First-principles data

* Ir1 Nb8(110) slab [I4/mmm, no. 139], 6.8 Å thin film: HSE12s (remark: doubtful: it includes the strain energy of another functional's geometry) surface energy 2.75 J/m²
* Ag1 Al3 Ti2(11$\bar{2}$0) slab [P3m1, no. 156], 4.4 Å thin film: HSE density of states within about 0.2 eV of the Fermi level 0.563 states/eV per atom
* InAl3As3Sb [P3m1], (11-20) surface, 6.2 Å film: r²SCAN electron affinity 4.35 eV
* Ag1 Ti2 [I4/mmm, no. 139]: DFT-LDA density of states within about 0.4 eV of the Fermi level 0.841 states/eV per atom
* Al8 Fe9 In4 [P1, no. 1]: HSE03 computed band gap 0.00 eV
* Ag1 Au2 Sn4 [R$\bar{3}$m, no. 166], Ga$_{\mathrm{Sn}}$ center (4-fold site), doped with 25% gallium: GGA-PBEsol density of states within about 0.4 eV of the Fermi level 0.358 states/eV per atom
* Ag8 Rh1(001) slab [I4/mmm, no. 139], 6.1 Å thin film: GGA-PBEsol surface energy 1.28 J/m²
* Ca1 Ge1 Pd2 Si1 [P4/nmm, no. 129], Vac$_{\mathrm{Si}}^{0}$ center, 40-atom cell, chemical potentials of the pure elements: r²SCAN formation energy 1.76 eV
* Ba1 O3 Sb1 [R$\bar{3}$, no. 148]: r²SCAN formation energy -2.27 eV per atom
* Al1 C2 Ta2 Zr3 [P3m1, no. 156], Vac$_{\mathrm{Ta}}^{0}$ center (site 1 of 2), 32-atom cell, chemical potentials of the pure elements: r²SCAN formation energy 3.39 eV
* Ca2 Rh1 Zn3(10$\bar{1}$0) slab [P6$_3$/mmc, no. 194], 4.6 Å thin film: DFT-LDA (remark: doubtful: it includes the strain energy of another functional's geometry) surface energy 1.28 J/m²
* tetragonal SrTiO3 [I4/mcm], Bi substituting for Ti, 1 in 8: ωB97X (remark: doubtful) net spin moment of the cell 0.500 μB, largest spin moment on one atom 0.136 μB
* Cr2 Hf1 N4 V1 [R3m, no. 160]: PET-OMat-S (machine-learned potential) lowest optical phonon at the zone centre (negative if imaginary) 85.96 cm⁻¹
* Ni1 Ti3 [P4/mmm, no. 123]: r2SCAN+rVV10 volume 15.0 Å³ per atom
* K4 Pt2 Se1 Te3 [Cm, no. 8]: MS-PBEl formation energy -0.86 eV per atom
* Rh3 V1 [Pm$\bar{3}$m, no. 221]: r²SCAN formation energy -0.42 eV per atom